Computed values

optB88-vdW predicts that YScIn2N4 (Pmm2) (-0.8% uniaxial strain along [100]) has an effective mass of electrons of 0.20 mₑ.